Q: What does PBEsol give for MgInAl (P4/nmm)?
A: The DOS within ~0.2 eV of EF is 0.478 states/eV per atom.

Task: estimate the r2SCAN+SOC result for the (110) surface of Mg2La8In (C2/m) (10.4 Å thin film).
Answer: DOS within ~0.2 eV of EF 1.323 states/eV per atom

Q: What does SOGGA give for a (11-20)-oriented film of SrSn2Ge2 (~10 Å thick, indexed on the ordered crystal's axes)?
A: The DOS within ~0.2 eV of EF is 0.532 states/eV per atom.

Q: What does HSE06 give for the (010) surface of Mn3Fe2Co (Cmm2) (3.9 Å thin film)?
A: The DOS within ~0.2 eV of EF is 0.447 states/eV per atom, the spin polarization P close to the Fermi level is -45.09 % and the maximum local spin moment is 3.910 μB.

Q: What does r2SCAN give for the (100) surface of BaMgZnGa2 (I-4m2) (6.8 Å film)?
A: The DOS within ~0.2 eV of EF is 0.443 states/eV per atom.

Task: estimate the MGGAC result for Sc3BC3 (P4/mmm).
Answer: DOS within ~0.2 eV of EF 0.226 states/eV per atom

Q: What does r2SCAN give for the (110) surface of Co4ZnAl5 (P4/mmm) (8.0 Å thin film)?
A: The DOS within ~0.2 eV of EF is 0.588 states/eV per atom.

Q: What does r2SCAN+D3(BJ) give for the (10-10) surface of Sc3As2S (P-3m1) (6.5 Å thin film)?
A: The DOS within ~0.2 eV of EF is 0.895 states/eV per atom.

Task: estimate the r2SCAN+rVV10 result for the (010) surface of Ca3Zn4 (Immm) (11.1 Å thin film).
Answer: DOS within ~0.2 eV of EF 0.652 states/eV per atom

Q: What does HISS give for the (010) surface of TiV2C2 (Immm) (6.0 Å thin film)?
A: The DOS within ~0.2 eV of EF is 0.365 states/eV per atom.

Q: What does HSE06 give for Cu8Sb (I4/mmm)?
A: The DOS within ~0.2 eV of EF is 0.256 states/eV per atom.

Task: estimate the HSE06 result for the (110) surface of FeCoPt4Ni4 (P4mm) (7.5 Å thin film).
Answer: DOS within ~0.2 eV of EF 0.332 states/eV per atom, spin polarization P close to the Fermi level -26.97 % and maximum local spin moment 3.457 μB